Simulation summary

1. amorphous InGaZnO_x (In/Ga/Zn molar ratio 10/1/1), In atom (bonded to 5 O at 2.05 to 2.23 Å), quenched structure 2, no defects: r²SCAN (remark: such values missed their lab check, which had only other elements; a learned potential made the glass) C_Q (e²qQ/h) of ¹¹⁵In 264 MHz, quadrupolar asymmetry 0.23
2. InAl7N8 in Cm, Fe on In's site, an ordered alloy, with the pure elements as reservoirs: HSE06 (remark: a hybrid suits this metal reservoir poorly; not checked against measurements) energy of defect formation with the Fermi level at the gap centre -0.80 eV, most stable charge state with the Fermi level at midgap 0.00 e, energy of formation for net charge +1 with the electron chemical potential at the VBM -1.13 eV, energy of formation for net charge 0 with the electron chemical potential at the VBM -0.80 eV, energy of formation for net charge -1 with the electron chemical potential at the VBM 2.51 eV
3. clean Ag(111), ordered monolayer of the thiol C6H5F9S (R-SH → RS* + ½ H2, R = 1H,1H,2H,2H-perfluorohexyl), 2.32 × 10¹⁴ molecules/cm², 1 per cell: r²SCAN+rVV10 on rev-vdW-DF2 geometries (remark: this kind of calculation missed its lab check; without the metal adatoms that real thiolates bind; such changes were mostly too negative) work function shift ΔΦ on coating 0.29 eV
4. fcc Ir(110) surface covered by a thin IrO$_2$ layer quenched from the melt, layer with 43 atoms nm⁻², mean of 2 structures, cell cross-section 125 Å²: r²SCAN (remark: a learned potential made the layer) average Ir-Ir bond length between deposited atoms and substrate atoms 2.91 Å, mean Ir-O bond length between added atoms and substrate 2.02 Å
5. OH-terminated α-Al$_2$O$_3$(0001) with 5.1 terminal OH nm⁻² and 5.1 bridging OH nm⁻², band of the antisymmetric Al-O stretch of OH bonded to three Al (mixed with the skeletal bend at OH bonded to three Al; bend of OH bonded to Al; 7 modes per cell), 1.4 nm² supercell: PBEsol (remark: not checked against measurements) infrared band strength per cell for out-of-plane polarisation 2.8 km/mol
6. HF$_2$⁻ attack on a Si(NH$_2$)$_3$-NHBH$_2$ cluster representing SiBN with Si–N bond rupture in aqueous medium, 3 additional explicit H₂O, etchant at 1 mol L⁻¹, alternative pathway (associative) rather than the lowest found: ωB97M-V/SMD//B3LYP-D4 (remark: this method missed its lab check; ωB97M-V's Si-N barriers are far below those from measured etch rates) Gibbs free energy barrier at 25 °C (largest rise from the reactants or any preceding minimum) 102.8 kJ mol⁻¹
7. Be-Hf co-doped wurtzite AlN with 16.7% Be and 16.7% Hf on the cation sites, zero stress, single Al$_{32}$Be$_8$Hf$_8$N$_{48}$ SQS, homogeneous polarization switching via the nonpolar h-BN-like phase: PBEsol (remark: not checked against measurements) polarization switching barrier 132.3 meV per formula unit, total energy change on polarization reversal with the dopant configuration frozen -3.3 meV per formula unit, spontaneous polarisation along c, taken as half the switched charge 117.8 μC cm⁻²
8. interstitial O near the interface of Si4O5N2 on Si(001), 0.5 Å into the amorphous Si4O5N2 from interface 2, bonded to 2 Si at charge 0: TASK (remark: one site in one model; shallow levels aren't counted; the defect moves or rebonds away from this site) charge state of lowest formation energy over the whole Si band gap 0.00 e
9. gas-phase reaction GaCl2(NiPr2) → GaCl2(NHiPr) + propene: r²SCAN-D4//PBE0-D3(BJ) (remark: not checked against measurements) enthalpy of activation at 298 K (one step) 267.5 kJ mol⁻¹
10. indium phosphide InP, zinc substituting for indium (ZnIn), chemical potentials referenced to the elemental phases: HSE06 (remark: not checked against measurements) energy of defect formation with the Fermi level at the gap centre 0.38 eV, most stable charge state with the Fermi level at midgap -1 e, energy of formation for net charge -1 with the electron chemical potential at the VBM 1.08 eV
11. amorphous oxide of Ga and Zn in the atomic ratio 5:1, O atom (neighbours Ga at 1.82 Å (which has 4 O), Ga at 1.97 Å (6 O), Ga at 2.01 Å (4 O); 2.64 Å from the defect) at an O vacancy (charge +1; the missing O was bonded to 3 Ga; nearest metals Ga at 1.9 Å, Ga at 2.1 Å, Ga at 2.2 Å, Zn at 2.9 Å and Ga at 3.0 Å): HSE06 on r²SCAN geometries (remark: a learned potential made the glass; it may ionize in a larger cell; this form is never the stable one in HSE06) s-orbital spin population in the atom's PAW sphere 0.010 electrons, spin-up minus spin-down p occupancy of the atom's PAW sphere 0.043 electrons
12. Si2N2O in Cmc21, vacancy of O next to a vacancy of Si, charge -1, spin 1/2, about C1 symmetry, nucleus: N with 2 Si at 1.63 Å, 2.98 Å from the atom with the most spin: HSE06 site-projected net spin of p character (PAW sphere) 0.043 electrons
13. P21/c monoclinic phase of ZrO$_2$ with In dopants at 6.25% of cation sites and charge-neutralizing O vacancies at 1.56% of sites, +2% biaxial strain relative to the polar phase's (001) plane, lowest-energy orientation for this phase, one Zr$_{30}$In$_2$O$_{63}$ SQS cell: r²SCAN+rVV10 mass density 5.832 g/cm3, effective frequency of the polar lattice vibrations 346 1/cm
14. a-InGaZnO$_4$, O atom (of a hydroxyl; neighbours Zn at 2.04 Å (which has 3 O), Ga at 2.06 Å (5 O), Ga at 2.20 Å (5 O); H at 0.977 Å; 0.98 Å from the defect) at interstitial H (charge -1; as a hydroxyl; nearest metals Ga at 2.2 Å, Zn at 2.4 Å, Ga at 2.4 Å, In at 2.9 Å and Ga at 3.0 Å): HSE06 on r²SCAN geometries (remark: such values missed their lab check; a learned potential made the glass; metals trap two of the electrons, and in HSE06 such forms are almost never as stable as charge +1; includes a lasting rearrangement of the glass) ¹⁷O C_Q -4.81 MHz, quadrupolar asymmetry 0.58
15. B-doped layered hexagonal Al$_{0.67}$Sc$_{0.33}$N (8.33% of cation sites, layers held flat), film constrained in plane to the (0001) net of the wurtzite phase, equibiaxial strain 0%, alloy modeled by one Al$_{28}$Sc$_{16}$B$_4$N$_{48}$ SQS: HSE06 on r²SCAN+rVV10 geometries (remark: not checked against measurements) relative energy with respect to the wurtzite film 192.6 meV per formula unit
16. Ti at the Σ7 (321)[-111] symmetric tilt grain boundary in bcc Mo, substituting for Mo, 5.38 solute atoms per nm²: r²SCAN (remark: the solute's site lies off the boundary plane; the solute changed the boundary's structure) shortest titanium-molybdenum distance 2.70 Å, nearest-neighbor Ti-Ti distance (shortest) 2.73 Å, q$_{Bader}$(Ti solute) 1.04 e, grain boundary expansion relative to the clean boundary, measured along the boundary normal 0.00 Å
17. ZnF$_2$(110), reaction Zn(NH3)* + NH3(g) → Zn(NH3)2* at a top Zn atom (originally bonded to 5 F), surface unit cell of 1.65 nm²: rev-vdW-DF2//r²SCAN+rVV10 (remark: not checked against measurements; a state may be metastable) ligand-uptake reaction energy -0.38 eV
18. β-Ga2O3 in C2/m, interstitial C, net spin 1 μB at charge +3 and 0 μB at charge +2, in a metastable form at charge +2: r²SCAN (remark: one charge is never the lowest (negative U)) generalized coordinate change ΔQ, charge states +3/+2 5.23 amu^½ Å, peak atomic displacement for the +3/+2 charge-state pair 0.61 Å
19. gas-phase dissociative attachment (e + Ru(CO)$_4$(N$_2$) → N$_2$ + Ru(CO)$_4$⁻): ωB97M-V//ωB97X-D3(BJ) (remark: not checked against measurements) minimum energy thermochemically required for the reaction at 0 K -1.40 eV
20. the reaction cod* + O* → cyclo[CCH2CH2CHCHCH2CH2CH]* + OH* on Ru(0001), cod: 1,5-cyclooctadiene: RPBE//rev-vdW-DF2 (remark: not checked against measurements) ΔE$_{rxn}$ (species adsorbed separately) 0.33 eV
21. SiMe2Cl2 adsorbed on Ir(111), with a quarter layer of O in fcc hollows (2×2), coverage 0.98 per nm², reacted: split into SiC2H6Cl (on Ir and O) and Cl (on Ir), 1 Si-Cl bond opened: vdW-DF2 (remark: not checked against measurements; other products may be lower) reactive adsorption energy E$_{ads}$ vs. gas-phase adsorbate (more negative = stronger binding) -1.16 eV
22. amorphous In-Ga-Zn oxide (In:Ga:Zn = 4:2:3), metal with a share of the trapped electrons at an O vacancy holding one H (charge -1; with two electrons trapped on metals): HSE06 on r²SCAN geometries (remark: such values missed their lab check; a learned potential made the glass; most sites may ionize in a larger cell; most sites are probably less stable than at charge +1) mean absolute ⁶⁷Zn quadrupolar coupling constant C_Q over 4 sites where that atom is Zn 18.0 MHz, lowest absolute value of C_Q(⁶⁷Zn) across 4 Zn-occupied sites 13.5 MHz, max abs(C_Q) of ⁶⁷Zn over 4 sites where the atom is Zn 27.3 MHz, 1σ spread in the magnitude of C_Q(⁶⁷Zn) across 4 Zn sites 6.3 MHz
23. SiMe2(NMe2)2 adsorbed on bare cubic TaN(100), distorted, adsorbed without dissociation, 0.65/nm²: rev-vdW-DF2 (remark: the same calculation in r2SCAN+rVV10 missed its lab check; partly dissociated, with a bond stretched by over 18%; the thin slab distorts; the surface is metastable, as it has a lower form) adsorption energy (negative if bound) -2.04 eV
24. clean Si(001)-(2×1) surface, band of the antisymmetric deformation of SiH3 bonded to Ge (2 modes per cell) at the reacting site after the step SiH4(g) → SiH3* + H* (at neighbouring atoms of two dimers in one row (bare Si and bare Ge)), 2.4 nm² supercell: r²SCAN+rVV10 (remark: the product may have lower forms) intensity-weighted mean harmonic frequency 937 1/cm, harmonic frequency ω of the deuterated analog (D for H) 672 1/cm
25. an isolated pair of neutral Mn and Os atoms, lowest electronic state found: scalar-relativistic r²SCAN energy gap between the two lowest electronic configurations found at 0.8 Å 0.14 eV, energy gap between the two lowest electronic configurations found at 0.9 Å 0.47 eV, energy gap between the two lowest electronic configurations found at 1 Å 0.08 eV, energy gap between the two lowest electronic configurations found at 1.1 Å 0.02 eV, energy gap between the two lowest electronic configurations found at 1.2 Å 0.31 eV, energy gap between the two lowest electronic configurations found at 1.3 Å 0.58 eV
26. zinc-blende SiC, silicon vacancy next to oxygen substituting for carbon (VSi–OC), 3C polytype, charge 0, spin 1, about C3v symmetry, nucleus: Si with 4 C at 1.83 to 1.91 Å, 1.83 Å from the atom with the most spin, mean of 6 alike: DD-PBE0 on HSE06 geometries atomic spin population (Voronoi partitioning) 0.011 electrons
27. gas-phase reaction CH3CH(CH3)CHC(CH3)CH3 → CH3CHCHC(CH3)CH3 + CH3: a collision-limit estimate on PBE0-D3(BJ) with Lindemann falloff (remark: not checked against measurements) log10 of the upper limit to the rate constant in s⁻¹ at 300 °C in 100 Pa of N$_2$ -6.7
28. clean Cu(111), bis(cyclopentadienyl)dimethylhafnium adsorbed, supercell area 0.88 nm², p$_{gas}$ = 10 Pa: transition-state theory on rev-vdW-DF2//r²SCAN+rVV10 (remark: this method missed its lab check on desorption) log10 θ$_{mol}$,eq (fractional, non-reactive) at 250 °C -7.2
29. cubic intermetallic Li$_2$RhAl in F$\bar{4}$3m: r²SCAN (remark: not checked against measurements) Al p contribution to the projected density of states at the Fermi level 41 %
30. reaction Cu(CH3C(O)CHC(CH2)O)(acac)* → Cu(acac)* + CH3C(O)CHC(CH2)O* on Al-terminated θ-CuAl2(001), acac: acetylacetonate: RPBE//rev-vdW-DF2 (remark: the surface itself rearranges; a bond is so stretched that an adsorbate may be little more than its pieces) reaction barrier measured from the adsorbed reactant 0.50 eV
31. amorphous oxide of In and Ga in the atomic ratio 1:5, O atom (of those within 4 Å) whose 1s level changes most at interstitial H (charge -1): HSE06 ΔSCF on r²SCAN geometries (remark: not checked against measurements; a learned potential made the glass; without the cell's charged background, about 0.2 eV higher per unit of positive charge; some sites include a lasting rearrangement of the glass; most sites probably have a lower form) O 1s BE shift vs. the defect-free film's O mean (average of 8 sites) -0.51 eV, E$_b$(O 1s, lowest of 8 sites) − E$_b$(O 1s, defect-free film mean) -1.23 eV, O 1s binding energy minus its mean over O atoms in the defect-free film, highest of 8 sites -0.11 eV, mean shift in O 1s core-electron binding energy (ΔCEBE) across the 4 sites whose first coordination shell is 3 Ga, measured from the O average in the defect-free film -0.41 eV, mean O 1s binding-energy shift of the 3 sites coordinated by 1 In and 2 Ga, referenced to the mean for O in the defect-free film -0.67 eV
32. elementary step SiH$_3$Cl* + * → SiH$_3$* + Cl* on TaSi$_2$(10$\bar{1}$2) with Si termination: harmonic transition-state theory on r²SCAN+rVV10//rev-vdW-DF2 (remark: the same calculation in rev-vdW-DF2 missed its lab check on barriers; it probably has a faster way to split) lg(k$_{fwd}$/s⁻¹) at 200 °C 9.7, lg(k$_{fwd}$/s⁻¹) at 300 °C 10.2, lg(k$_{fwd}$/s⁻¹) at 400 °C 10.5, log10 of the site-normalized backward rate constant in s⁻¹ at unit coverages, 300 °C 5.0, base-10 logarithm of the reactive sticking coefficient at 300 °C 0.0